{"compound": "amorphous InGaZnO4", "system": "Ga atom (bonded to 5 O; 1.98 Å from the defect) at an O vacancy (charge +2; the missing O was bonded to 1 In, 1 Ga and 2 Zn; nearest metals Ga at 2.0 Å, Zn at 2.1 Å, Zn at 2.2 Å, In at 2.4 Å and Ga at 3.5 Å)", "method": "HSE06 on r²SCAN geometries", "remark": "such values missed their lab check; a learned potential made the glass", "quadrupole coupling C_Q of ⁷¹Ga [MHz]": -11.7}